{"formula": "MgNb4O10", "sg": "No. 1", "xc": "r2SCAN meta-GGA", "mean atoms-in-molecules (AIM) basin volume for Mg [Å^3]": 4.6, "mean atoms-in-molecules (AIM) basin volume for Nb [Å^3]": 9.7, "mean atoms-in-molecules (AIM) basin volume for O [Å^3]": 13.4}
{"formula": "La2Pd3Zn2", "sg": "Cmcm", "xc": "r2SCAN meta-GGA", "mean atoms-in-molecules (AIM) basin volume for La [Å^3]": 22.0, "mean atoms-in-molecules (AIM) basin volume for Pd [Å^3]": 23.9, "mean atoms-in-molecules (AIM) basin volume for Zn [Å^3]": 15.8}
{"formula": "LaMgAl", "sg": "P-62m", "xc": "r2SCAN meta-GGA", "mean atoms-in-molecules (AIM) basin volume for La [Å^3]": 26.9, "mean atoms-in-molecules (AIM) basin volume for Mg [Å^3]": 10.2, "mean atoms-in-molecules (AIM) basin volume for Al [Å^3]": 43.5}
{"formula": "Li2CuP", "sg": "P63/mmc", "xc": "r2SCAN meta-GGA", "mean atoms-in-molecules (AIM) basin volume for Li [Å^3]": 3.5, "mean atoms-in-molecules (AIM) basin volume for Cu [Å^3]": 17.6, "mean atoms-in-molecules (AIM) basin volume for P [Å^3]": 29.0}
{"formula": "La2Rh3AuGa4", "sg": "No. 115", "xc": "r2SCAN meta-GGA", "mean atoms-in-molecules (AIM) basin volume for La [Å^3]": 21.5, "mean atoms-in-molecules (AIM) basin volume for Rh [Å^3]": 21.9, "mean atoms-in-molecules (AIM) basin volume for Au [Å^3]": 22.9, "mean atoms-in-molecules (AIM) basin volume for Ga [Å^3]": 15.3}
{"formula": "CuPtSbO6", "sg": "No. 15", "xc": "r²SCAN+U", "mean atoms-in-molecules (AIM) basin volume for Cu [Å^3]": 9.7, "mean atoms-in-molecules (AIM) basin volume for Pt [Å^3]": 12.0, "mean atoms-in-molecules (AIM) basin volume for Sb [Å^3]": 9.2, "mean atoms-in-molecules (AIM) basin volume for O [Å^3]": 11.8}
{"formula": "MgFeRh4Zn2", "sg": "P4/mmm", "xc": "r2SCAN meta-GGA", "mean atoms-in-molecules (AIM) basin volume for Mg [Å^3]": 4.9, "mean atoms-in-molecules (AIM) basin volume for Fe [Å^3]": 10.1, "mean atoms-in-molecules (AIM) basin volume for Rh [Å^3]": 17.9, "mean atoms-in-molecules (AIM) basin volume for Zn [Å^3]": 11.0}
{"formula": "Ca3Mg4Au4", "sg": "No. 71", "xc": "r2SCAN meta-GGA", "mean atoms-in-molecules (AIM) basin volume for Ca [Å^3]": 14.9, "mean atoms-in-molecules (AIM) basin volume for Mg [Å^3]": 8.0, "mean atoms-in-molecules (AIM) basin volume for Au [Å^3]": 43.9}
{"formula": "Ag8Zn3Al2", "sg": "No. 12", "xc": "r2SCAN meta-GGA", "mean atoms-in-molecules (AIM) basin volume for Ag [Å^3]": 20.0, "mean atoms-in-molecules (AIM) basin volume for Zn [Å^3]": 14.7, "mean atoms-in-molecules (AIM) basin volume for Al [Å^3]": 10.4}
{"formula": "Nb3P", "sg": "No. 82", "xc": "r2SCAN meta-GGA", "mean atoms-in-molecules (AIM) basin volume for Nb [Å^3]": 16.0, "mean atoms-in-molecules (AIM) basin volume for P [Å^3]": 17.9}
{"formula": "Ag7ZnF12", "sg": "No. 148", "xc": "r2SCAN meta-GGA", "mean atoms-in-molecules (AIM) basin volume for Ag [Å^3]": 20.4, "mean atoms-in-molecules (AIM) basin volume for Zn [Å^3]": 8.2, "mean atoms-in-molecules (AIM) basin volume for F [Å^3]": 15.1}
{"formula": "Al5C3N", "sg": "No. 194", "xc": "r2SCAN meta-GGA", "mean atoms-in-molecules (AIM) basin volume for Al [Å^3]": 4.2, "mean atoms-in-molecules (AIM) basin volume for C [Å^3]": 20.8, "mean atoms-in-molecules (AIM) basin volume for N [Å^3]": 16.3}
{"formula": "CdSb4Se7", "sg": "No. 164", "xc": "r²SCAN+rVV10", "mean atoms-in-molecules (AIM) basin volume for Cd [Å^3]": 17.8, "mean atoms-in-molecules (AIM) basin volume for Sb [Å^3]": 22.5, "mean atoms-in-molecules (AIM) basin volume for Se [Å^3]": 29.9}
{"formula": "HfPd4In3", "sg": "No. 139", "xc": "r2SCAN meta-GGA", "mean atoms-in-molecules (AIM) basin volume for Hf [Å^3]": 13.4, "mean atoms-in-molecules (AIM) basin volume for Pd [Å^3]": 19.1, "mean atoms-in-molecules (AIM) basin volume for In [Å^3]": 16.8}
{"formula": "Ca2Ir3Ge4", "sg": "No. 64", "xc": "r2SCAN meta-GGA", "mean atoms-in-molecules (AIM) basin volume for Ca [Å^3]": 12.6, "mean atoms-in-molecules (AIM) basin volume for Ir [Å^3]": 21.9, "mean atoms-in-molecules (AIM) basin volume for Ge [Å^3]": 16.8}
{"formula": "Cu3O2(AsF6)", "sg": "No. 12", "xc": "r²SCAN+U+rVV10", "mean atoms-in-molecules (AIM) basin volume for Cu [Å^3]": 12.9, "mean atoms-in-molecules (AIM) basin volume for As [Å^3]": 5.1, "mean atoms-in-molecules (AIM) basin volume for O [Å^3]": 14.8, "mean atoms-in-molecules (AIM) basin volume for F [Å^3]": 13.8}
{"formula": "Ca2MgAu7", "sg": "No. 115", "xc": "r2SCAN meta-GGA", "mean atoms-in-molecules (AIM) basin volume for Ca [Å^3]": 13.9, "mean atoms-in-molecules (AIM) basin volume for Mg [Å^3]": 6.2, "mean atoms-in-molecules (AIM) basin volume for Au [Å^3]": 25.5}
{"formula": "BaMn4Se8", "sg": "R-3m", "xc": "r²SCAN+rVV10", "mean atoms-in-molecules (AIM) basin volume for Ba [Å^3]": 30.9, "mean atoms-in-molecules (AIM) basin volume for Mn [Å^3]": 10.5, "mean atoms-in-molecules (AIM) basin volume for Se [Å^3]": 32.0}
{"formula": "Ca2Ru5Ga9", "sg": "No. 139", "xc": "r2SCAN meta-GGA", "mean atoms-in-molecules (AIM) basin volume for Ca [Å^3]": 12.3, "mean atoms-in-molecules (AIM) basin volume for Ru [Å^3]": 18.8, "mean atoms-in-molecules (AIM) basin volume for Ga [Å^3]": 14.8}
{"formula": "ScMn6Fe6", "sg": "No. 71", "xc": "r2SCAN meta-GGA", "mean atoms-in-molecules (AIM) basin volume for Sc [Å^3]": 11.3, "mean atoms-in-molecules (AIM) basin volume for Mn [Å^3]": 13.3, "mean atoms-in-molecules (AIM) basin volume for Fe [Å^3]": 13.8}
{"formula": "KH2PO3S", "sg": "No. 8", "xc": "r2SCAN meta-GGA", "mean atoms-in-molecules (AIM) basin volume for K [Å^3]": 20.7, "mean atoms-in-molecules (AIM) basin volume for H [Å^3]": 1.2, "mean atoms-in-molecules (AIM) basin volume for P [Å^3]": 4.5, "mean atoms-in-molecules (AIM) basin volume for O [Å^3]": 16.9, "mean atoms-in-molecules (AIM) basin volume for S [Å^3]": 36.4}
{"formula": "BaCaPt2Sn2", "sg": "No. 164", "xc": "r2SCAN meta-GGA", "mean atoms-in-molecules (AIM) basin volume for Ba [Å^3]": 28.9, "mean atoms-in-molecules (AIM) basin volume for Ca [Å^3]": 12.4, "mean atoms-in-molecules (AIM) basin volume for Pt [Å^3]": 30.8, "mean atoms-in-molecules (AIM) basin volume for Sn [Å^3]": 26.0}
{"formula": "ScZrGe", "sg": "No. 129", "xc": "r2SCAN meta-GGA", "mean atoms-in-molecules (AIM) basin volume for Sc [Å^3]": 12.7, "mean atoms-in-molecules (AIM) basin volume for Zr [Å^3]": 18.7, "mean atoms-in-molecules (AIM) basin volume for Ge [Å^3]": 31.2}
{"formula": "Ba2UTiTe7", "sg": "No. 62", "xc": "r²SCAN+rVV10", "mean atoms-in-molecules (AIM) basin volume for Ba [Å^3]": 27.9, "mean atoms-in-molecules (AIM) basin volume for U [Å^3]": 22.0, "mean atoms-in-molecules (AIM) basin volume for Ti [Å^3]": 11.4, "mean atoms-in-molecules (AIM) basin volume for Te [Å^3]": 39.6}
{"formula": "La4GeBi2", "sg": "I-42d", "xc": "r²SCAN+rVV10", "mean atoms-in-molecules (AIM) basin volume for La [Å^3]": 26.1, "mean atoms-in-molecules (AIM) basin volume for Ge [Å^3]": 36.7, "mean atoms-in-molecules (AIM) basin volume for Bi [Å^3]": 43.3}
{"formula": "Ba3Ga2NbO9", "sg": "No. 164", "xc": "r2SCAN meta-GGA", "mean atoms-in-molecules (AIM) basin volume for Ba [Å^3]": 20.5, "mean atoms-in-molecules (AIM) basin volume for Ga [Å^3]": 7.1, "mean atoms-in-molecules (AIM) basin volume for Nb [Å^3]": 8.8, "mean atoms-in-molecules (AIM) basin volume for O [Å^3]": 12.3}
{"formula": "C10H10N2NiS8", "sg": "No. 14", "xc": "r²SCAN+rVV10", "mean atoms-in-molecules (AIM) basin volume for N [Å^3]": 10.6, "mean atoms-in-molecules (AIM) basin volume for H [Å^3]": 6.5, "mean atoms-in-molecules (AIM) basin volume for Ni [Å^3]": 13.3, "mean atoms-in-molecules (AIM) basin volume for C [Å^3]": 9.2, "mean atoms-in-molecules (AIM) basin volume for S [Å^3]": 26.9}
{"formula": "Mn4FeGe3", "sg": "No. 162", "xc": "r2SCAN meta-GGA", "mean atoms-in-molecules (AIM) basin volume for Mn [Å^3]": 12.3, "mean atoms-in-molecules (AIM) basin volume for Fe [Å^3]": 11.4, "mean atoms-in-molecules (AIM) basin volume for Ge [Å^3]": 16.8}
{"formula": "LiMg14MnO16", "sg": "No. 47", "xc": "r²SCAN+U", "mean atoms-in-molecules (AIM) basin volume for Li [Å^3]": 3.0, "mean atoms-in-molecules (AIM) basin volume for Mg [Å^3]": 4.5, "mean atoms-in-molecules (AIM) basin volume for Mn [Å^3]": 7.6, "mean atoms-in-molecules (AIM) basin volume for O [Å^3]": 14.0}
{"formula": "Mg2IrIn", "sg": "No. 194", "xc": "r2SCAN meta-GGA", "mean atoms-in-molecules (AIM) basin volume for Mg [Å^3]": 6.7, "mean atoms-in-molecules (AIM) basin volume for Ir [Å^3]": 39.4, "mean atoms-in-molecules (AIM) basin volume for In [Å^3]": 23.9}
{"formula": "Nb3Mo5", "sg": "Imm2", "xc": "r2SCAN meta-GGA", "mean atoms-in-molecules (AIM) basin volume for Nb [Å^3]": 15.0, "mean atoms-in-molecules (AIM) basin volume for Mo [Å^3]": 17.3}
{"formula": "K2PdWS4", "sg": "No. 70", "xc": "r²SCAN+rVV10", "mean atoms-in-molecules (AIM) basin volume for K [Å^3]": 22.3, "mean atoms-in-molecules (AIM) basin volume for Pd [Å^3]": 21.0, "mean atoms-in-molecules (AIM) basin volume for W [Å^3]": 14.9, "mean atoms-in-molecules (AIM) basin volume for S [Å^3]": 30.8}